DFT results

Task: estimate the DFT-r2SCAN result for Mn4Ni3Pt [P4/mmm].
Answer: net moment 2.3 μB/atom

Q: What does r2SCAN+U+rVV10 give for the lead manganese oxide PbMn$_{2}$O$_{4}$ [#20]?
A: The net moment is 0.0 μB/atom.

Task: estimate the DFT-PBE result for Ce$_{2}$B$_{7}$C [#100].
Answer: net moment 0.0 μB/atom

Task: estimate the r2SCAN+rVV10 result for Pb2P2Se6 [R-3].
Answer: net moment 0.0 μB/atom